DD-PBE0 + transition-state theory with r²SCAN prefactors predicts that interstitial H in amorphous In-Si-Zn-O with an In:Si:Zn atomic ratio of 3:1:2 (model 3 (145 atoms/cell)) (remark: a learned potential made the glass; the activation energy is too high, to judge by measurements on In-Ga-Zn oxides) has an activation energy of the defect diffusion coefficient, charge +1, 100–400 °C of 1.12 eV and a log10 of the pre-exponential factor of the diffusion coefficient in cm²/s, q = +1, from 100 to 400 °C of -1.9. HISS + transition-state theory with r²SCAN prefactors predicts that interstitial H in amorphous In-Sn-Zn-O with an In:Sn:Zn atomic ratio of 4:1:1 (model 5 (150 atoms/cell)) (remark: a learned potential made the glass; the activation energy is too high, to judge by measurements on In-Ga-Zn oxides) has an activation energy of the defect diffusion coefficient, charge +1, 100–400 °C of 1.31 eV and a log10 of the pre-exponential factor of the diffusion coefficient in cm²/s, q = +1, from 100 to 400 °C of -1.1. HSE06 (relaxed in HSE06) + transition-state theory with r²SCAN prefactors predicts that H_i defect in amorphous In-Si oxide, cation ratio In:Si = 14:1 (model 4 (152 atoms/cell)) (remark: a learned potential made the glass; the activation energy is too high, to judge by measurements on In-Ga-Zn oxides) has an activation energy of the defect diffusion coefficient, charge +1, 100–400 °C of 1.02 eV and a log10 of the pre-exponential factor of the diffusion coefficient in cm²/s, q = +1, from 100 to 400 °C of -1.5. HSE06 (relaxed in HSE06) + transition-state theory with r²SCAN prefactors predicts that interstitial H in amorphous InGaZnO4 of low density (4.75 g/cm³) (168-atom sample no. 7) (remark: a learned potential made the glass; the activation energy is too high, to judge by measurements) has an activation energy of the defect diffusion coefficient, charge +1, 100–400 °C of 1.31 eV and a log10 of the pre-exponential factor of the diffusion coefficient in cm²/s, q = +1, from 100 to 400 °C of -1.8. HSE06 (relaxed in HSE06) + transition-state theory with r²SCAN prefactors gives H_i defect in amorphous In-Ge oxide, cation ratio In:Ge = 5:1 (model 2 (155 atoms/cell)) (remark: a learned potential made the glass; the activation energy is too high, to judge by measurements on In-Ga-Zn oxides; corrected for the glass's own relaxation) an activation energy of the defect diffusion coefficient, charge +1, 100–400 °C of 1.32 eV and a log10 of the pre-exponential factor of the diffusion coefficient in cm²/s, q = +1, from 100 to 400 °C of -1.9. HISS + transition-state theory with r²SCAN prefactors predicts that H_i defect in amorphous In-Sn oxide, cation ratio In:Sn = 9:1 (model 6 (153 atoms/cell)) (remark: a learned potential made the glass; the activation energy is too high, to judge by measurements on In-Ga-Zn oxides) has an activation energy of the defect diffusion coefficient, charge +1, 100–400 °C of 1.59 eV and a log10 of the pre-exponential factor of the diffusion coefficient in cm²/s, q = +1, from 100 to 400 °C of -0.5.